Simulation summary

With r²SCAN, we obtain for the (001) face of lutetium dodecaboride (LuB12) in Fm-3m, No. 225 (11.1 Å film) a D(E) averaged from about 0.2 eV below to about 0.2 eV above EF of 0.160 states/eV per atom.
Calculations on the (100) surface of Nb8Mn in I4/mmm (14.5 Å film) with r2SCAN+rVV10 yield a D(E) averaged from about 0.2 eV below to about 0.2 eV above EF of 0.990 states/eV per atom.
Calculations on the (101) TiZn surface in P4/mmm, No. 123 (18.0 Å film) with DFT-LDA yield a D(E) averaged from about 0.2 eV below to about 0.2 eV above EF of 1.235 states/eV per atom.
With r²SCAN, we obtain for the (010) IrTe5 surface in C2/m, No. 12 (10.2 Å film) a D(E) averaged from about 0.2 eV below to about 0.2 eV above EF of 0.517 states/eV per atom.
With r²SCAN, we obtain for the (110) Rh4Sc surface in I4/m, No. 87 (8.6 Å film) a D(E) averaged from about 0.2 eV below to about 0.2 eV above EF of 1.476 states/eV per atom.
Calculations on CoGaRuV in P4mm, No. 99 with HSE yield a D(E) averaged from about 0.2 eV below to about 0.2 eV above EF of 0.328 states/eV per atom, a spin polarization near EF of 80.54 % and a largest local magnetic moment (spin contribution) of 1.492 Bohr magnetons.
With r²SCAN, we obtain for a (001) thin film of AgAlZr (about 11 Å thick (on the ordered crystal's own axes), with Hg for the outermost Ag) a D(E) averaged from about 0.2 eV below to about 0.2 eV above EF of 0.542 states/eV per atom.
Calculations on W5As4 in I4/m with HISS yield a D(E) averaged from about 0.2 eV below to about 0.2 eV above EF of 0.285 states/eV per atom.